Calculated properties

compound	system	theory	remark	¹⁷O NMR quadrupolar coupling parameter C_Q [MHz]
amorphous InGaZnO4	O atom (bonded to 2 In and 1 Ga; 3.83 Å from the defect) at interstitial H (charge -1; as H on metal; nearest metals Zn at 1.7 Å, Ga at 1.7 Å, Ga at 3.1 Å, In at 3.4 Å and In at 3.4 Å)	HSE06 on r2SCAN geometries	such values missed their lab check; a learned potential made the glass; usually not the lowest form at this charge; includes a lasting rearrangement of the glass	5.48
amorphous phase of In-Ga-Zn-O with 4:2:3 cation stoichiometry	O atom (bonded to 2 In, 1 Ga and 1 Zn; 2.77 Å from the defect) at an O vacancy (charge 0; the missing O was bonded to 3 In and 1 Zn; nearest metals In at 1.9 Å, In at 2.2 Å, Zn at 2.3 Å, In at 2.3 Å and Zn at 3.2 Å)	HSE06 on r2SCAN geometries	such values missed their lab check; a learned potential made the glass; it may ionize in a larger cell	1.94